DFT results

Ga6AlN3As4 in Imm2 by DFT (PBEsol) => cell volume per atom 17.2 Å3/atom